Simulation summary

1. atomic Mo adsorbed on Mo(111): rev-vdW-DF2 minimum Mo-Mo bond length between adsorbate and surface 2.41 Å